Simulation summary

| Crystal | Symmetry | Method | Formation energy [eV per atom] |
|---|---|---|---|
| V6AlGe | P4/mmm | r2SCAN | -0.27 |
| Fe-Co compound Fe7Co | Im-3m | r2SCAN | -0.06 |
| Ti-Cu compound Ti3Cu2 | I4/mmm | r2SCAN | -0.09 |
| FeB-type zirconium monogermanide | - | r2SCAN | -0.88 |
| Hf3ZrN | P-1 | r2SCAN | -0.83 |
| zirconium iridium silicide Zr2Ir3Si5 | Ibam | r2SCAN | -0.91 |
| BaCu6P2 | P4/mmm | r2SCAN | -0.38 |
| Ba2MgTeO6 | Fm-3m | HSE06 | -2.33 |
| La4N3F | Pm-3m | r2SCAN | -1.85 |
| strontium calcium oxide SrCa5O6 | C2/m | r2SCAN | -3.17 |
| MnCo2In4 | P4/mmm | r2SCAN | 0.05 |
| thallium vanadium selenide TlV5Se8 | Cm | r2SCAN | -0.95 |
| Y8P3S4 | R-3m | r2SCAN | -2.00 |
| Pt-Cu-Al compound Pt2CuAl | P4/mmm | r2SCAN | -0.75 |
| Zr-Co-Be compound ZrCoBe | Pnma | r2SCAN | -0.25 |
| Ca-La compound Ca2La | Cmcm | r2SCAN | 0.02 |
| titanium tin oxide Ti3SnO8 | P2/m | r2SCANh | -2.97 |
| Nb4CrSi3 | I4/mcm | PBEsol | -0.65 |
| wurtzite-derived Zn3WN4 | - | HSE06 | -0.29 |
| CsErHgSe3 | Cmcm | HSEsol | -1.43 |
| CuAlOTe | P4/nmm | r2SCAN | -1.08 |
| yttrium monocarbide (YC) | C2/m | rev-vdW-DF2 | -0.33 |
| Zr3Te2 | I4/mmm | r2SCAN+D4 | -0.85 |
| platinum germanide Pt5Ge2 | C2/c | r2SCAN | -0.36 |